Task: estimate the LDA result for L21 Ni2MgSb.
Answer: net moment 0.00 μB/atom

Q: What does r²SCAN+rVV10 give for Sc3Sb2S (space group P-3m1, No. 164)?
A: The net moment is 0.00 μB/atom.

Q: What does r2SCAN give for GaPt8 (space group I4/mmm, No. 139)?
A: The net moment is 0.00 μB/atom.

Task: estimate the r2SCAN result for johachidolite AlCaB3O7.
Answer: net moment 0.00 μB/atom

Task: estimate the HSE06 result for zinc nitride (Zn3N2) (space group Ia-3, No. 206).
Answer: net moment 0.00 μB/atom

Task: estimate the r²SCANh result for Sn15ZrS32 (space group R-3m, No. 166).
Answer: net moment 0.00 μB/atom

Task: estimate the rev-vdW-DF2 result for cadmium perrhenate (CdRe2O8) (space group P-3m1, No. 164).
Answer: net moment 0.00 μB/atom

Task: estimate the r²SCAN+U result for rutile tin dioxide.
Answer: net moment 0.00 μB/atom

Q: What does r²SCAN+rVV10 give for MgP2 (space group Pna21, No. 33)?
A: The net moment is 0.00 μB/atom.

Task: estimate the r²SCAN+rVV10 result for CaLa2In3 (space group P-3m1).
Answer: net moment 0.00 μB/atom

Q: What does r2SCAN give for Ba7Sb3O2 (space group I4/mmm, No. 139)?
A: The net moment is 0.00 μB/atom.

Task: estimate the r²SCAN+rVV10 result for ZrSc3O (space group P4/mmm, No. 123).
Answer: net moment 0.00 μB/atom